Computed values

crystal, symmetry, system, functional, remark, result
the reaction CNH* → NH* + C* on Si-terminated TaSi2(10-12), -, -, harmonic transition-state theory on optB88-vdW//rev-vdW-DF2, "the same calculation in rev-vdW-DF2 missed its lab check on barriers; the surface itself rearranges; the barrier may be far too high, as the path may not begin at the reactant's lowest pose", base-10 logarithm of the per-site reverse rate constant in s⁻¹ at 300 °C and unit coverages -2.0
cubic NTi, Fm3̄m, "randomly distributed substitutional O on N sites, 2.9 per 100 lattice sites, or 6% of the N sites", GGA-PBEsol, -, minimum O–O nearest-neighbor distance 2.92 Å; minimum O–N nearest-neighbor distance 2.94 Å; minimum O–Ti nearest-neighbor distance 2.11 Å; minimum N–N nearest-neighbor distance 2.94 Å; minimum N–Ti nearest-neighbor distance 2.01 Å; minimum Ti–Ti nearest-neighbor distance 2.85 Å
monoclinic AlCu, C2/m, "0.2 at.% excess Cu, cell with β = 125°", r2SCAN + transition-state theory with r2SCAN vibrations, this method missed its lab check on diffusion in compounds; leaves out a mechanism that could be faster; a lower path may exist, "Ea(Cu, ∥ c, 300 °C) for net transport, non-tracer 2.02 eV; log10 D_Cu (cm²/s) at 100 °C, ∥ c, net transport, not tracer -27.7; log10 D_Cu (cm²/s) at 300 °C, ∥ c, net transport, not tracer -18.3; log10 D_Cu (cm²/s) at 400 °C, ∥ c, net transport, not tracer -15.7; Arrhenius pre-exponential term for net Cu transport diffusivity along [001], not tracer diffusivity 0.3 cm²/s; activation volume for net-transport (non-tracer) diffusion of Cu along the c axis 0.53 atomic volumes"
a-SiO₂ (4.1 OH/nm²), -, "reaction CH3O3S* + H* → MeSO3H at a full inhibitor layer of methanesulfonic acid (bound by MeSO3H + OH* → CH3SO3* + H2O; 3.4 per nm²), 1.45 nm² cell", r2SCAN+rVV10, this method missed its lab check on layers' densities and losses; one patch of a glass that a learned potential made; the products lie above the transition state; the slab has a lower form, activation barrier 1.10 eV